formula & method & shortest distance across the interface [Å] & dipole-induced potential shift at the interface [eV] \\
\hline
cubic ZrMo$_{2}$(110) grown on monoclinic Cu$_{2}$SnS$_{3}$(010) & r2SCAN+rVV10 & 2.32 & -1.02 \\
tetragonal Ni$_{3}$P(101) grown on triclinic Ca$_{2}$V$_{2}$O$_{7}$(001) & r2SCAN+rVV10 & 1.83 & 0.827 \\